{"compound": "amorphous Ga-Zn-O with Ga:Zn = 5:1", "system": "O atom (bonded to 3 Ga; 3.83 Å from the defect) at interstitial H (charge +1; as a hydroxyl; nearest metals Ga at 2.4 Å, Zn at 2.6 Å, Ga at 2.6 Å, Zn at 3.1 Å and Ga at 3.1 Å)", "method": "r²SCAN", "remark": "such values missed their lab check; a learned potential made the glass; includes a lasting rearrangement of the glass", "¹⁷O quadrupole coupling C_Q (eQV_zz/h) [MHz]": 5.96, "quadrupolar asymmetry": 0.25}
{"compound": "a-In–Ga–Zn–O with cation ratio In:Ga:Zn = 2:1:3", "system": "O atom (bonded to 1 In and 4 Zn; 3.72 Å from the defect) at an O vacancy (charge +2; the missing O was bonded to 2 In and 2 Zn; nearest metals Zn at 1.8 Å, In at 2.6 Å, Zn at 2.6 Å, In at 2.7 Å and In at 3.4 Å)", "method": "HSE06 on r²SCAN geometries", "remark": "such values missed their lab check; a learned potential made the glass; includes a lasting rearrangement of the glass", "¹⁷O quadrupole coupling C_Q (eQV_zz/h) [MHz]": 0.51}
{"compound": "amorphous Ga-Zn-O with Ga:Zn = 1:2", "system": "O atom (bonded to 1 Ga and 3 Zn at 1.88 to 2.13 Å), defect-free, quenched sample 7", "method": "r²SCAN", "remark": "such values missed their lab check; a learned potential made the glass", "¹⁷O quadrupole coupling C_Q (eQV_zz/h) [MHz]": 3.38, "quadrupolar asymmetry": 0.20}
{"compound": "a-In–Ga–Zn–O with cation ratio In:Ga:Zn = 2:3:1", "system": "O atom (bonded to 1 In, 1 Ga and 1 Zn; 3.21 Å from the defect) at interstitial H (charge -1; as a hydroxyl; nearest metals Zn at 2.4 Å, Zn at 2.5 Å, In at 2.6 Å, Ga at 2.9 Å and Ga at 3.3 Å)", "method": "r²SCAN", "remark": "such values missed their lab check; a learned potential made the glass; metals trap two of the electrons, and in HSE06 such forms are almost never as stable as charge +1; includes a lasting rearrangement of the glass", "¹⁷O quadrupole coupling C_Q (eQV_zz/h) [MHz]": 4.41, "quadrupolar asymmetry": 0.62}
{"compound": "a-In–Ga–Zn–O with cation ratio In:Ga:Zn = 3:2:1", "system": "O atom (bonded to 1 In and 1 Ga; to 2 In and 1 Ga without the defect; 2.73 Å from the defect) at an O vacancy holding one H (charge +1; as H on metal; the missing O was bonded to 2 In and 2 Ga; nearest metals Ga at 1.8 Å, Ga at 2.1 Å, In at 2.5 Å, In at 2.6 Å and In at 3.6 Å)", "method": "r²SCAN", "remark": "such values missed their lab check; a learned potential made the glass", "¹⁷O quadrupole coupling C_Q (eQV_zz/h) [MHz]": 6.13, "quadrupolar asymmetry": 0.70}
{"compound": "amorphous In-Ga-Zn oxide (In:Ga:Zn = 10:1:1)", "system": "O atom (bonded to 2 In and 1 Ga; 2.89 Å from the defect) at an O vacancy with one H 2.5 Å away (charge -1; as H on metal; the missing O was bonded to 2 In and 1 Ga; the metals nearest to the vacant site are In at 1.4 Å, Ga at 1.6 Å, In at 2.2 Å, In at 3.2 Å and In at 3.5 Å)", "method": "LAK on r²SCAN geometries", "remark": "such values missed their lab check; a learned potential made the glass; metals trap two of the electrons, and in HSE06 such forms are almost never as stable as charge +1", "¹⁷O quadrupole coupling C_Q (eQV_zz/h) [MHz]": 4.55}
{"compound": "amorphous In-Zn oxide (In:Zn = 5:1)", "system": "O atom (bonded to 4 In; 3.15 Å from the defect) at interstitial H (charge +1; as a hydroxyl; nearest metals In at 2.6 Å, In at 2.8 Å, In at 2.9 Å, In at 2.9 Å and In at 3.1 Å)", "method": "LAK on r²SCAN geometries", "remark": "such values missed their lab check; a learned potential made the glass", "¹⁷O quadrupole coupling C_Q (eQV_zz/h) [MHz]": 2.34}
{"compound": "amorphous Ga-Zn-O with Ga:Zn = 2:1", "system": "O atom (bonded to 2 Ga and 1 Zn; 2.68 Å from the defect) at an O vacancy (charge 0; the missing O was bonded to 3 Ga; nearest metals Ga at 1.6 Å, Ga at 1.7 Å, Zn at 3.4 Å, Zn at 3.4 Å and Ga at 3.5 Å)", "method": "r²SCAN", "remark": "such values missed their lab check; a learned potential made the glass; includes a lasting rearrangement of the glass", "¹⁷O quadrupole coupling C_Q (eQV_zz/h) [MHz]": 5.11, "quadrupolar asymmetry": 0.16}
{"compound": "amorphous In-Zn-O with In:Zn = 1:3", "system": "O atom (bonded to 4 Zn; 2.34 Å from the defect) at an O vacancy holding two H (charge +2; as one H on metal and a hydroxyl; the missing O was bonded to 1 In and 3 Zn; nearest metals In at 1.9 Å, Zn at 2.2 Å, Zn at 2.2 Å, Zn at 2.3 Å and In at 3.3 Å)", "method": "LAK on r²SCAN geometries", "remark": "such values missed their lab check; a learned potential made the glass", "¹⁷O quadrupole coupling C_Q (eQV_zz/h) [MHz]": -1.96}
{"compound": "a-In–Ga–Zn–O with cation ratio In:Ga:Zn = 4:1:1", "system": "O atom (bonded to 2 In, 1 Ga and 1 Zn; 3.40 Å from the defect) at an O vacancy holding one H (charge +1; as H on metal; the missing O was bonded to 2 In, 1 Ga and 1 Zn; nearest metals Ga at 1.6 Å, Zn at 2.1 Å, In at 2.4 Å, In at 2.5 Å and Ga at 3.2 Å)", "method": "LAK on r²SCAN geometries", "remark": "such values missed their lab check; a learned potential made the glass", "¹⁷O quadrupole coupling C_Q (eQV_zz/h) [MHz]": 1.47}
{"compound": "amorphous Ga-Zn-O with Ga:Zn = 1:5", "system": "O atom (bonded to 3 Zn at 1.89 to 1.91 Å), defect-free, quenched sample 3", "method": "HSE06 on r²SCAN geometries", "remark": "such values missed their lab check; a learned potential made the glass", "¹⁷O quadrupole coupling C_Q (eQV_zz/h) [MHz]": 4.92}
{"compound": "amorphous In-Zn-O with In:Zn = 1:5", "system": "O atom (bonded to 4 Zn; 3.32 Å from the defect) at interstitial H (charge -1; as H on metal; nearest metals Zn at 1.7 Å, Zn at 1.7 Å, Zn at 1.9 Å, Zn at 3.1 Å and Zn at 3.2 Å)", "method": "r²SCAN", "remark": "such values missed their lab check; a learned potential made the glass; usually not the lowest form at this charge", "¹⁷O quadrupole coupling C_Q (eQV_zz/h) [MHz]": 2.71, "quadrupolar asymmetry": 0.69}
{"compound": "amorphous In-Ga-Zn oxide (In:Ga:Zn = 1:4:1)", "system": "O atom (bonded to 1 In and 3 Ga; 2.57 Å from the defect) at interstitial H (charge -1; as a hydroxyl; nearest metals Ga at 2.3 Å, Ga at 2.4 Å, Ga at 2.6 Å, Ga at 2.7 Å and Ga at 2.8 Å)", "method": "LAK on r²SCAN geometries", "remark": "such values missed their lab check; a learned potential made the glass; metals trap two of the electrons, and in HSE06 such forms are almost never as stable as charge +1; includes a lasting rearrangement of the glass", "¹⁷O quadrupole coupling C_Q (eQV_zz/h) [MHz]": -3.49}
{"compound": "amorphous Ga-Zn-O with Ga:Zn = 1:1", "system": "O atom (bonded to 2 Ga and 1 Zn at 1.83 to 1.98 Å), defect-free, quenched sample 4", "method": "r²SCAN", "remark": "such values missed their lab check; a learned potential made the glass", "¹⁷O quadrupole coupling C_Q (eQV_zz/h) [MHz]": 4.34, "quadrupolar asymmetry": 0.37}
{"compound": "amorphous In-Zn-O with In:Zn = 1:2", "system": "O atom (bonded to 1 In and 3 Zn; 3.09 Å from the defect) at an O vacancy (charge 0; the missing O was bonded to 2 In and 2 Zn; nearest metals Zn at 1.5 Å, Zn at 1.6 Å, In at 2.3 Å, In at 2.6 Å and Zn at 2.9 Å)", "method": "LAK on r²SCAN geometries", "remark": "such values missed their lab check; a learned potential made the glass", "¹⁷O quadrupole coupling C_Q (eQV_zz/h) [MHz]": 1.59}
{"compound": "amorphous In-Ga-Zn oxide (In:Ga:Zn = 2:1:2)", "system": "O atom (bonded to 2 In and 1 Zn; 3.15 Å from the defect) at an O vacancy holding one H (charge -1; as H on metal; the missing O was bonded to 1 In, 1 Ga and 1 Zn; nearest metals Ga at 1.8 Å, Zn at 1.9 Å, Zn at 2.5 Å, In at 2.7 Å and Ga at 3.6 Å)", "method": "HSE06 on r²SCAN geometries", "remark": "such values missed their lab check; a learned potential made the glass; it may ionize in a larger cell; metals trap two of the electrons, and in HSE06 such forms are almost never as stable as charge +1", "¹⁷O quadrupole coupling C_Q (eQV_zz/h) [MHz]": 5.50}
{"compound": "a-In–Ga–Zn–O with cation ratio In:Ga:Zn = 5:1:6", "system": "O atom (bonded to 2 In and 2 Zn; 2.73 Å from the defect) at an O vacancy with one H 3.7 Å away (charge -1; as H on metal; the missing O was bonded to 2 In and 2 Zn; the metals nearest to the vacant site are Zn at 1.8 Å, In at 2.0 Å, Zn at 2.3 Å, In at 2.7 Å and In at 3.4 Å)", "method": "r²SCAN", "remark": "such values missed their lab check; a learned potential made the glass; it may ionize in a larger cell; metals trap two of the electrons, and in HSE06 such forms are almost never as stable as charge +1", "¹⁷O quadrupole coupling C_Q (eQV_zz/h) [MHz]": -1.82, "quadrupolar asymmetry": 0.60}
{"compound": "amorphous Ga2O3", "system": "O atom (bonded to 2 Ga; 3.18 Å from the defect) at an O vacancy (charge +2; the missing O was bonded to 3 Ga; nearest metals Ga at 1.6 Å, Ga at 2.5 Å, Ga at 2.7 Å, Ga at 3.2 Å and Ga at 3.3 Å)", "method": "LAK on r²SCAN geometries", "remark": "such values missed their lab check; a learned potential made the glass", "¹⁷O quadrupole coupling C_Q (eQV_zz/h) [MHz]": -5.76}
{"compound": "low-density non-crystalline InGaZnO₄ (mass density 4.75 g/cm³)", "system": "O atom (bonded to 2 In, 1 Ga and 1 Zn; to 1 In, 1 Ga and 1 Zn without the defect; 3.23 Å from the defect) at an O vacancy (charge 0; the missing O was bonded to 2 In and 1 Ga; nearest metals Ga at 1.4 Å, In at 2.0 Å, In at 2.0 Å, Ga at 3.1 Å and Zn at 3.1 Å)", "method": "HSE06 on r²SCAN geometries", "remark": "such values missed their lab check; a learned potential made the glass", "¹⁷O quadrupole coupling C_Q (eQV_zz/h) [MHz]": 3.81}
{"compound": "amorphous In-Ga oxide (In:Ga = 1:2)", "system": "O atom (bonded to 3 Ga; 2.86 Å from the defect) at an O vacancy holding two H (charge 0; as two H on metals; the missing O was bonded to 3 Ga; nearest metals Ga at 1.9 Å, Ga at 2.3 Å, Ga at 2.7 Å, Ga at 3.0 Å and Ga at 3.3 Å)", "method": "r²SCAN", "remark": "such values missed their lab check; a learned potential made the glass; includes a lasting rearrangement of the glass", "¹⁷O quadrupole coupling C_Q (eQV_zz/h) [MHz]": 5.05, "quadrupolar asymmetry": 0.43}
{"compound": "amorphous In-Zn oxide (In:Zn = 2:1)", "system": "O atom (bonded to 3 In and 1 Zn; 3.25 Å from the defect) at an O vacancy holding one H (charge +1; as H on metal; the missing O was bonded to 3 In; nearest metals In at 2.0 Å, In at 2.3 Å, In at 3.4 Å, In at 3.6 Å and In at 3.8 Å)", "method": "r²SCAN", "remark": "such values missed their lab check; a learned potential made the glass", "¹⁷O quadrupole coupling C_Q (eQV_zz/h) [MHz]": 3.39, "quadrupolar asymmetry": 0.70}
{"compound": "amorphous In-Zn-O with In:Zn = 1:1", "system": "O atom (bonded to 3 In and 1 Zn; 3.69 Å from the defect) at interstitial H (charge +1; as a hydroxyl; nearest metals In at 2.6 Å, In at 2.6 Å, In at 2.8 Å, Zn at 2.9 Å and Zn at 3.1 Å)", "method": "r²SCAN", "remark": "such values missed their lab check; a learned potential made the glass", "¹⁷O quadrupole coupling C_Q (eQV_zz/h) [MHz]": -3.05, "quadrupolar asymmetry": 0.65}
{"compound": "a-In–Ga–Zn–O with cation ratio In:Ga:Zn = 3:1:1", "system": "O atom (bonded to 2 In and 1 Ga; 2.64 Å from the defect) at an O vacancy with one H 2.9 Å away (charge -1; as H on metal; the missing O was bonded to 2 In, 1 Ga and 1 Zn; the metals nearest to the vacant site are Ga at 1.4 Å, In at 2.0 Å, In at 2.2 Å, Zn at 2.4 Å and Ga at 3.2 Å)", "method": "r²SCAN", "remark": "such values missed their lab check; a learned potential made the glass; the structure isn't a minimum in HSE06; it may ionize in a larger cell; metals trap two of the electrons, and in HSE06 such forms are almost never as stable as charge +1", "¹⁷O quadrupole coupling C_Q (eQV_zz/h) [MHz]": 4.49, "quadrupolar asymmetry": 0.22}
{"compound": "a-In–Ga–Zn–O with cation ratio In:Ga:Zn = 1:1:2", "system": "O atom (bonded to 2 In and 2 Zn; 3.31 Å from the defect) at an O vacancy (charge +2; the missing O was bonded to 1 Ga and 3 Zn; nearest metals Zn at 1.7 Å, Zn at 2.4 Å, Ga at 2.4 Å, Zn at 3.0 Å and Ga at 3.3 Å)", "method": "HSE06 on r²SCAN geometries", "remark": "such values missed their lab check; a learned potential made the glass; includes a lasting rearrangement of the glass; the sign means little, as η is near 1", "¹⁷O quadrupole coupling C_Q (eQV_zz/h) [MHz]": 1.27}
{"compound": "amorphous In-Ga-O with In:Ga = 2:1", "system": "O atom (bonded to 1 In and 3 Ga; 3.35 Å from the defect) at interstitial H (charge -1; as H on metal; nearest metals In at 1.7 Å, In at 2.7 Å, In at 2.9 Å, In at 3.3 Å and In at 3.4 Å)", "method": "r²SCAN", "remark": "such values missed their lab check; a learned potential made the glass; usually not the lowest form at this charge; includes a lasting rearrangement of the glass", "¹⁷O quadrupole coupling C_Q (eQV_zz/h) [MHz]": 3.09, "quadrupolar asymmetry": 0.73}
{"compound": "amorphous In-Ga-O with In:Ga = 1:5", "system": "O atom (bonded to 3 Ga; 2.64 Å from the defect) at interstitial H (charge +1; as a hydroxyl; nearest metals Ga at 2.5 Å, Ga at 2.6 Å, In at 2.7 Å, Ga at 3.2 Å and Ga at 3.4 Å)", "method": "HSE06 on r²SCAN geometries", "remark": "such values missed their lab check; a learned potential made the glass; includes a lasting rearrangement of the glass", "¹⁷O quadrupole coupling C_Q (eQV_zz/h) [MHz]": 7.13}
{"compound": "amorphous In-Ga oxide (In:Ga = 3:1)", "system": "O atom (bonded to 4 In at 2.14 to 2.15 Å), defect-free, quenched sample 6", "method": "HSE06 on r²SCAN geometries", "remark": "such values missed their lab check; a learned potential made the glass", "¹⁷O quadrupole coupling C_Q (eQV_zz/h) [MHz]": -2.09}
{"compound": "In₂O₃ with an amorphous structure", "system": "O atom (bonded to 3 In; 3.96 Å from the defect) at interstitial H (charge -1; as H on metal; nearest metals In at 1.9 Å, In at 2.0 Å, In at 2.9 Å, In at 3.3 Å and In at 3.4 Å)", "method": "LAK on r²SCAN geometries", "remark": "such values missed their lab check; a learned potential made the glass; the structure isn't a minimum in HSE06; usually not the lowest form at this charge", "¹⁷O quadrupole coupling C_Q (eQV_zz/h) [MHz]": 3.96}
{"compound": "amorphous In-Ga-Zn oxide (In:Ga:Zn = 1:2:1)", "system": "O atom (bonded to 2 In, 1 Ga and 1 Zn; 3.92 Å from the defect) at an O vacancy holding two H (charge +2; as one H on metal and a hydroxyl; the missing O was bonded to 2 Ga and 1 Zn; nearest metals Ga at 1.7 Å, Zn at 2.1 Å, Ga at 2.9 Å, Ga at 3.1 Å and Zn at 3.3 Å)", "method": "r²SCAN", "remark": "such values missed their lab check; a learned potential made the glass; includes a lasting rearrangement of the glass", "¹⁷O quadrupole coupling C_Q (eQV_zz/h) [MHz]": -1.98, "quadrupolar asymmetry": 0.69}